First-principles data

Ta3Ge (P42/n) by DFT-r2SCAN -> calculated band gap 0.00 eV; vs lab value: Ta3Ge (A15 (Cr3Si type), Pm-3n): band gap 0 eV (a metal, no gap)
AgScSe2 (P-3m1) by QSGW -> calculated band gap 1.86 eV
orthorhombic In5 Sb3 Sn1 Te1 (C222$_{1}$) by DFT-HSE06 -> calculated band gap 0.34 eV
trigonal Hf5 K4 O12 (P$\bar{3}$m1) by r2SCAN+rVV10 -> calculated band gap 3.70 eV
tetragonal ordered Sn$_{0.25}$Ge$_{0.25}$Si$_{0.5}$ (I$\bar{4}$2d) by DFT-HSE06 -> calculated band gap 1.05 eV
bixbyite In$_{2}$O$_{3}$ by DFT-HSE06 -> calculated band gap 2.65 eV; vs lab value: band gap 2.8 eV (indirect)
orthorhombic Bi1 Ga2 Te3 (Immm) by r2SCAN+rVV10 -> calculated band gap 0.00 eV
tetragonal Cu1 In3 Sb2 Te2 (P$\bar{4}$m2) by DFT-HSE06 -> calculated band gap 0.51 eV
cubic F48 Hf7 Sn8 Tc1 (Fm$\bar{3}$m) by r2SCAN0 -> calculated band gap 5.37 eV
rhombohedral C1 N1 Na1 O1 (R3m) by DFT-HSE06 -> calculated band gap 5.96 eV
Pr2N (R-3m) by r2SCAN+rVV10 (remark: 4f levels left out) -> calculated band gap 0.00 eV
orthorhombic Cd1 Cl4 Na2 (Pbam) by DFT-HSE06 -> calculated band gap 5.12 eV